DFT results

Compound & Case & Functional & Remark & Result \\
\hline
the reaction CH2CH(CH)O* + O* → CHCH(CH)O* + OH* on Ir(211) & - & RPBE//rev-vdW-DF2 & not checked against measurements & ΔE$_{r}$ (each adsorbed species calculated separately) -0.15 eV \\
a-InGaZnO$_{4}$ (cooling rate 270 K/ps) & Ga atom (with a share of the trapped electrons; neighbours O at 1.84, 1.91 and 1.95 Å; nearest metal Ga at 2.46 Å; 3.04 Å from the defect) at interstitial H (charge -1; as a hydroxyl; nearest metals Zn at 2.6 Å, In at 2.6 Å, In at 2.7 Å, Ga at 3.0 Å and In at 3.4 Å) & LAK on r²SCAN geometries & such values missed their lab check; a learned potential made the glass; metals trap two of the electrons, and in HSE06 such forms are almost never as stable as charge +1 & quadrupole interaction constant C_Q of the ⁷¹Ga nucleus -31.4 MHz; asymmetry η$_{Q}$ of the quadrupole coupling tensor 0.27 \\
initially bare Al(100), after adsorbing 12.6 F per nm² & removal of one surface atom as AlF(g), 1.27 nm² cell & rev-vdW-DF2//r²SCAN+rVV10 & not checked against measurements; a rebuilt layer, which a real surface needn't reach; an upper bound & energy cost of removal at the easiest site found, with any ligands abstracted from the surface 2.66 eV \\
transition state for the gas-phase ligand-exchange reaction Rh(CH$_{2}$CHCH$_{2}$)$_{3}$ + AlH(CH$_{3}$)$_{2}$ → RhH(CH$_{2}$CHCH$_{2}$)$_{2}$ + Al(CH$_{2}$CHCH$_{2}$)(CH$_{3}$)$_{2}$ & step 2 of 2 on the singlet surface & ωB97X-D3(BJ) & - & r_Rh–C (bond cleaved in the reaction) 2.89 angstrom; rhodium-carbon bond order from Mayer analysis for the bond that the reaction breaks 0.12; r_Al–H (bond cleaved in the reaction) 1.96 angstrom; aluminum-hydrogen bond order from Mayer analysis for the bond that the reaction breaks 0.20; r(Rh–H) for the bond made in the reaction 1.58 angstrom; Mayer bond index of the Rh-H bond that the reaction creates 0.64 \\
a free-standing (111) film of 5 cation layers cut from polar orthorhombic (Pca21) HfO2 & polar axis c, at +1.5% biaxial strain, bare & r²SCAN+rVV10 & not checked against measurements; includes the effect of the field from its faces' net charge & slab excess energy over the equally strained bulk, divided by the combined area of both faces 1.791 J m⁻²; energy relative to the unstrained bulk monoclinic (P21/c) phase 580.3 meV per cation \\
amorphous In-Zn-O with In:Zn = 1:3 & O atom (bonded to 4 Zn; 3.98 Å from the defect) at an O vacancy (charge +2; the missing O was bonded to 1 In and 4 Zn; nearest metals Zn at 2.0 Å, Zn at 2.0 Å, In at 2.3 Å, Zn at 2.8 Å and Zn at 2.9 Å) & LAK on r²SCAN geometries & such values missed their lab check; a learned potential made the glass & C_Q(¹⁷O) -3.66 MHz \\
Ge(100)-(2×1):F with one F per dimer atom & etch step (*Ge)GeF3 + HF(g) → *GeH + GeF4(g) (HF breaking the last Ge-Ge back bond; once the site has reacted with 2 F2), periodic slab with a lateral area of 1.28 nm² & RPBE//r²SCAN+rVV10 & not checked against measurements; may include the relief of strain in an etched pit; the by-product is still bonded & reaction energy ΔE$_{r}$ (free reactants to adsorbed products, desorption excluded) 0.60 eV; desorption energy of the gas-phase product -1.13 eV \\
the gas-phase dissociative ionization e⁻ + BMe2(OtBu) → BMe2⁺ + OtBu + 2 e⁻ & - & ωB97M-V//ωB97X-D3(BJ) & not checked against measurements & thermochemical threshold at 0 K 11.69 eV \\
entrance-channel complex of the gas-phase NbBr$_{5}$ + AlH(CH$_{3}$)$_{2}$ → NbHBr$_{4}$ + Al(CH$_{3}$)$_{2}$Br exchange reaction & S = 0 & PBE0-D3(BJ)//ωB97X-D3(BJ) & not checked against measurements & H(298 K) − ΣH(free reactants, 298 K) -36.0 kJ mol⁻¹ \\
polar o-Hf$_{0.5}$Zr$_{0.5}$O$_{2}$ with 3.12% of the cations replaced by Ba and 1.56% of the O sites left vacant as compensation & (111) film, +1% biaxial strain, one Zr$_{16}$Hf$_{15}$BaO$_{63}$ SQS & DFT (PBEsol) & not checked against measurements & cell parameter a 5.284 angstrom; unit-cell parameter b 5.060 angstrom; c lattice parameter 5.097 angstrom \\
elementary step SiH$_{4}$(ads) + I(ads) → SiH$_{3}$(ads) + HI(ads) on the Si-terminated (10$\bar{1}$2) surface of TaSi$_{2}$ & - & rev-vdW-DF2 & this method missed its lab check; the surface itself rearranges; the barrier may be far too high, as the path may not begin at the reactant's lowest pose & barrier height from the separately adsorbed reactants 1.58 eV \\
COS adsorbed on bare TiSi$_{2}$(001), Strukturbericht type C54 & adsorbed without dissociation, 0.64/nm² & r²SCAN+rVV10 & partly dissociated, with a bond stretched by over 18%; the thin slab distorts; the surface is metastable, as it has a lower form & E$_{def}$,surf 0.45 eV; E$_{def}$(adsorbate) 3.79 eV; adsorbate-surface interaction energy relative to the deformed fragments -6.80 eV; nonlocal vdW term of the adsorption energy -0.29 eV; change in zero-point vibrational energy on adsorption -0.01 eV; highest adsorbate harmonic frequency 1196 1/cm \\
isolated system of one neutral sodium atom and one neutral argon atom & head-on impact, CM-frame energies, lowest electronic state obtained & scalar-relativistic PBE0 & not checked against measurements & r$_{min}$(E = 1000 eV) 0.3932 angstrom; r$_{min}$(E = 3000 eV) 0.2385 angstrom \\
clean W(110) & full inhibitor layer of acetone (bound by acetone → C3H5O* + ½ H2), 1.48 nm² slab cell, inhibitor loading 4.7 molecules/nm² & rev-vdW-DF2//r²SCAN+rVV10 & r2SCAN+rVV10 missed its lab check on layers' densities and losses & mean per-molecule reaction energy (ΔE) -1.50 eV; reaction energy of putting back the most weakly held molecule -0.72 eV \\
the aqueous cleavage of the Si-N bond of Si(NH2)2F-NHSiH3 (a cluster model of silicon nitride) by OH⁻ & 3 further explicit waters, etchant at 1 mol/L, associative path & LC-ωPBE-D3(BJ)/SMD//B3LYP-D4 & this method missed its lab check & ΔG of the product complex vs. separated reactants (25 °C) -20.6 kJ mol⁻¹ \\
amorphous In-Ga-Zn oxide (In:Ga:Zn = 1:3:2) & O atom (bonded to 2 Ga and 1 Zn; 2.56 Å from the defect) at an O vacancy holding one H (charge -1; as H on metal; the missing O was bonded to 1 Ga and 3 Zn; nearest metals Ga at 1.6 Å, Zn at 1.6 Å, Ga at 2.0 Å, Ga at 3.2 Å and Ga at 3.3 Å) & r2SCAN meta-GGA & such values missed their lab check; a learned potential made the glass; it may ionize in a larger cell; metals trap two of the electrons, and in HSE06 such forms are almost never as stable as charge +1 & C_Q(¹⁷O) 4.11 MHz; asymmetry η$_{Q}$ of the quadrupole coupling tensor 0.44 \\